Simulation summary

Calculations on a vacuum-separated Hf₀.₅Zr₀.₅O₂ (001) slab containing 6 cation planes and constructed from the tetragonal structure (space group P42/nmc) (indexed on a 3.6 × 3.6 × 5.2 Å cell, Hf and Zr in alternate planes, at +1.5% biaxial strain, bare, held to its symmetry) with r2SCAN+rVV10 (remark: not checked against measurements; keeps its phase only while its symmetry is held) yield a mean bond length of O bound to 2 cations (at the surface) of 2.04 Å, a mean Bader charge of O bound to 2 cations (at the surface) of -1.27 e, a mean bond length of O bound to 4 cations (at the surface) of 2.26 Å and a mean Bader charge of O bound to 4 cations (at the surface) of -1.34 e. Calculations on a Pca2_1 HfO₂ (001) slab in vacuum (2 cation layers) (polar along c, each face carrying 2 H₂O per 26 Å² cell, with 1 H⁺ fewer on the positive face and 1 more on the negative face) with r2SCAN+rVV10 (remark: not checked against measurements) yield a mean bond length of O bound to 2 cations (at the polarization's positive face) of 2.01 Å, a mean Bader charge of O bound to 2 cations (at the polarization's positive face) of -1.29 e, a mean bond length of OH bound to 2 cations (at the polarization's positive face) of 2.16 Å and a mean Bader charge of OH bound to 2 cations (at the polarization's positive face) of -0.68 e.